DFT results

Crystal & Space group & Case & Method & Result \\
\hline
1T-PtSe2 & P-3m1 & Ir substituting for Pt, 1 in 18 & r2SCAN+rVV10 & density of states within about 0.4 eV of the Fermi energy 0.161 states/eV per atom \\
tetragonal Hf$_2$TaRu & #123 & - & HSE06 & density of states within about 0.4 eV of the Fermi energy 0.687 states/eV per atom \\
Ti2NbCo & Cmmm & - & r2SCAN & density of states within about 0.4 eV of the Fermi energy 0.988 states/eV per atom; Voigt–Reuss–Hill shear modulus 47.80 GPa; E$_{Hill}$ 130.5 GPa; Poisson's ratio ν$_H$ in the Hill approximation 0.365; isotropic aggregate V$_P$ 5.762 km/s; isotropic aggregate V$_S$ 2.656 km/s \\
tetragonal Ta$_3$NbMn$_2$Ru$_6$ & #107 & - & PBEsol & density of states within about 0.4 eV of the Fermi energy 0.669 states/eV per atom; near-E$_F$ spin polarization 14.76 %; largest local spin magnetic moment μ$_{spin}$ 3.558 Bohr magnetons; ΔH$_{mix}$ relative to Ta$_2$MnRu$_3$ (P4/mmm) and Nb$_2$MnRu$_3$ (P4/mmm) -0.182 meV atom⁻¹ \\
cubic MgTiPtPd & #216 & Pt$_\text{Mg}^{×}$ defect, simulation box of 32 atoms & TM & density of states within about 0.4 eV of the Fermi energy 0.756 states/eV per atom \\
monoclinic AgCu$_4$F$_8$ & #12 & - & HSE06 & density of states within about 0.4 eV of the Fermi energy 0.268 states/eV per atom; near-E$_F$ spin polarization -100 %; largest local spin magnetic moment μ$_{spin}$ 0.690 Bohr magnetons \\
orthorhombic Sc$_5$BiTe$_4$ & #71 & V$_\text{Sc}^{×}$ defect (site 3 of 3), simulation box of 30 atoms & HSE06 & density of states within about 0.4 eV of the Fermi energy 0.503 states/eV per atom \\
Sr3Rh7Cu2 & C2/m & neutral Rh vacancy (7-fold site), 36-atom cell & HSE06 & density of states within about 0.4 eV of the Fermi energy 0.586 states/eV per atom \\